First-principles data

The etch step (*Si)2(*SiI)SiI + I2(g) → (*Si)(*SiI)SiI2 + *SiI (I2 breaking the Si-Si back bond) on Si(100)-(2×1):I with one I per dimer atom (1.18 nm² supercell) was studied in r2SCAN+rVV10 (remark: this method missed its lab check on barriers; a higher saddle may lie on the way; a lower path may exist; includes the strain of a crowded layer), where its forward barrier from the adsorbed state equals 2.97 eV, its transition-state energy relative to the separated reactants equals 2.65 eV and its backward barrier from a reaction intermediate equals 0.61 eV.